First-principles data

formula  case  theory  remark  reaction energy (each species adsorbed separately) [eV]
the reaction HCOOH* → HCO* + OH* on Rh(111) precovered with 1.9 (Cp) per nm²  1.57 nm² cell  RPBE//rev-vdW-DF2  not checked against measurements; an adsorbed state may be short-lived  0.29